First-principles data

According to hybrid DFT (HSE06), Y₂Sc₅GaN₈ (space group P4/mmm) (+2% biaxial strain in the (001) plane, other dimensions held) has a computed minimum direct band gap of 1.182 eV.

According to vdW-DF-C09, HfTi3O8 (space group Pmmm) has a computed minimum direct band gap of 1.844 eV.

According to DFT-PBEsol, AgThCuS3 (space group Cmcm) has a computed minimum direct band gap of 1.718 eV.

According to HSE06@PBE, an ultrathin sheet of HfSe₂ (+1.6% uniaxial strain in its plane, at right angles to a shortest lattice vector) has a computed minimum direct band gap of 2.239 eV.

According to HSE03, KMoS₂ (space group P-1) (+2% uniaxial strain along [100], other dimensions held) has a computed minimum direct band gap of 1.220 eV.

According to GW (G0W0@PBE), tetragonal PtS (+1.5% biaxial strain in the (001) plane) has a computed minimum direct band gap of 1.448 eV. Measurements on PtS (tetragonal, B17, P42/mmc) find a band gap of 0.64 eV (polycrystal, thermal gap, p-type).

At the hybrid DFT (HSE06) level, AgI (space group F-43m) (started as I-4m2) shows a computed minimum direct band gap of 2.050 eV. Measurements on it find a band gap of 2.8 eV (zincblende).

At the GW (G0W0@PBE) level, SrPbTi2O6 (space group P4mm) shows a computed minimum direct band gap of 3.500 eV.